{"compound": "ZrSi2-type hafnium disilicide", "system": "(001)-oriented surface", "experimental value": "HfSi2 (Cmcm): work function 4.51 eV (298 K)", "method": "r2SCAN", "workfunction [eV]": 4.37}
{"compound": "δ-Ni2Al3", "system": "(01-12)-oriented surface, spin-unpolarized", "method": "r2SCAN", "workfunction [eV]": 4.76}
{"compound": "Ti2VC2", "space_group": "No. 166", "system": "(0001)-oriented surface", "method": "r2SCAN", "workfunction [eV]": 4.59}
{"compound": "Pd2HfGa", "space_group": "No. 194", "system": "(10-16)-oriented surface", "method": "r2SCAN", "workfunction [eV]": 3.86}
{"compound": "CeMg2Rh", "space_group": "No. 63", "system": "(110)-oriented surface", "method": "r2SCAN", "workfunction [eV]": 2.72}
{"compound": "CaPdCu", "space_group": "No. 62", "system": "(112)-oriented surface", "method": "r2SCAN", "workfunction [eV]": 3.34}
{"compound": "SrAu10Zn2", "space_group": "No. 69", "system": "(001)-oriented surface", "method": "r2SCAN", "workfunction [eV]": 4.49}
{"compound": "BaAu2Sb2", "space_group": "No. 11", "system": "(100)-oriented surface", "method": "r2SCAN+rVV10", "workfunction [eV]": 4.03}
{"compound": "Hf4GaN2", "space_group": "No. 63", "system": "(130)-oriented surface", "method": "r2SCAN", "workfunction [eV]": 3.75}
{"compound": "Ti2Ga", "space_group": "P63/mmc", "system": "(21-30) surface", "method": "r2SCAN", "workfunction [eV]": 4.07}
{"compound": "Sr3Au8Sn3", "space_group": "No. 58", "system": "(010)-oriented surface", "method": "r2SCAN", "workfunction [eV]": 3.27}
{"compound": "Cu2BeGeTe4", "space_group": "No. 121", "system": "(102)-oriented surface", "method": "r2SCAN+rVV10", "workfunction [eV]": 5.26}